{"formula": "Hf4CuSnC2", "sg": "P-6m2, no. 187", "xc": "r²SCAN", "shortest Hf–C distance [Å]": 2.26, "shortest Hf–Cu distance [Å]": 2.79, "shortest Hf–Sn distance [Å]": 3.06}
{"formula": "C26H24Cl2CoN8O10S2", "sg": "P-1, no. 2", "xc": "r²SCAN+rVV10", "absolute difference between majority- and minority-spin VBM energies [eV]": 0.16, "CBM offset between the two spin channels [eV]": 0.09}